Simulation summary

At the Stillinger-Weber (force field) level, Hg<sub>6</sub>SSe<sub>5</sub> [R3] (remark: without LO-TO splitting) shows a top zone-centre optical mode of 328 cm^-1. At the SevenNet-0 (machine-learned potential) level, LaZrC4 [C2/m] (remark: doubtful: it relaxed to a cell whose proportions differ from the given one's by over 8%) shows a frequency of the lowest Γ-point optical mode (negative values denote imaginary frequencies) of 88.00 cm^-1. At the DFT (PBEsol) level, AuCuSnBi [P3m1] shows a mean atomic volume of 21.7 Å3/atom. According to DFT (PBEsol), CrTiCN [Cm] (+3.6% biaxial strain in the (001) plane) has a mean atomic volume of 9.4 Å3/atom. At the DFT (PBE) level, MnAs2FeO6 [R3m] shows a mean density of states in a window of roughly ±0.2 eV centred on E<sub>F</sub> of 0.219 states/eV per atom, a spin polarization P close to the Fermi level of -100 % and a maximum atom-resolved spin moment of 3.765 Bohr magnetons. According to PET-OMAD-S (machine-learned potential), SnCN<sub>2</sub> [Ima2] (remark: without LO-TO splitting) has a top zone-centre optical mode of 1260 cm^-1. According to r2SCAN meta-GGA, Ga<sub>3</sub>ScO<sub>6</sub> [R-3] (R-3 order with 29% unlike pairs) has a ΔE vs. R3 order of -1.935 meV per atom. At the r2SCAN+rVV10 level, LaB<sub>6</sub> [Pm-3m] shows a mean density of states in a window of roughly ±0.2 eV centred on E<sub>F</sub> of 0.122 states/eV per atom, a Hill-averaged shear modulus G<sub>H</sub> of 139.3 GPa, a Young's modulus E in the Hill approximation of 332.9 GPa, a stiffness matrix element C11 of 497.3 GPa, a stiffness matrix element C12 of 24.43 GPa and a stiffness matrix element C44 of 96.28 GPa. In the lab, it shows a Young's modulus of 478.56 GPa (293 K), a C11 of 453.3 GPa (single crystal, 300 K, sound velocity), a C12 of 18.2 GPa (single crystal, 300 K, sound velocity) and a C44 of 90.1 GPa (single crystal, 300 K, sound velocity). According to r2SCAN meta-GGA, In<sub>2</sub>AlAs<sub>2</sub>Sb [Imm2] has a hole effective mass (harmonic mean over directions) of 0.088 m_e. At the DFT (PBE) level, Bi<sub>2</sub>MnFeO<sub>6</sub> [P4/mmm] (at 16 GPa) shows a volume change of -8.145 %. According to DFT-LDA, Zn<sub>5</sub>Sb [R32] has a calculated VBM–CBM gap of 0.00 eV. According to MACE-MPA-0 (machine-learned potential), ordered Ga<sub>0.8</sub>Al<sub>0.2</sub>P [I-4] has a mean atomic volume of 20.9 Å3/atom.